DFT results

ordered In0.25Al0.75As (space group P-4m2, No. 115), V_As^× center (site 5 of 5), 32-atom simulation cell, with respect to the elemental phases | DFT (LDA) (remark: doubtful: it includes the strain energy of another functional's geometry) | formation energy 3.9 eV
ordered Sn0.25Si0.25Ge0.5 (space group Pm, No. 6), V_Ge^× center (next to 2 Si and 2 Sn), 32-atom simulation cell, with respect to the elemental phases | DFT (r2SCAN) | formation energy 2.1 eV
Cd2OS (space group P3m1), neutral Cd vacancy (next to 1 O), 36-atom cell, from the pure elements | DFT (LDA) (remark: doubtful: it includes the strain energy of another functional's geometry) | formation energy 3.7 eV
Bi3PS3 (space group P21/m, No. 11), V_Bi^× center (next to 3 P and 3 S), 28-atom simulation cell, with respect to the elemental phases | DFT (r2SCAN) | formation energy 3.2 eV
Ga6CuPd5 (space group C2/m, No. 12), Cu_Pd^× center (site 3 of 3), 36-atom simulation cell, with respect to the elemental phases | r2SCAN-L (remark: doubtful: it includes the strain energy of another functional's geometry) | formation energy 1.0 eV
Ba3Ti2InO9 (space group P-3m1), neutral B interstitial, 30-atom cell, from the pure elements | BLYP (remark: doubtful: it includes the strain energy of another functional's geometry) | formation energy -1.8 eV
Ag2NiCr2Se6 (space group C2/m), neutral Se vacancy (site 2 of 2), 33-atom cell, from the pure elements | DFT-PBEsol | formation energy 1.4 eV
Ba4SrGaAl5 (space group P-6m2), neutral Ba vacancy (16-fold site), 44-atom cell, from the pure elements | DFT (r2SCAN) | formation energy 1.5 eV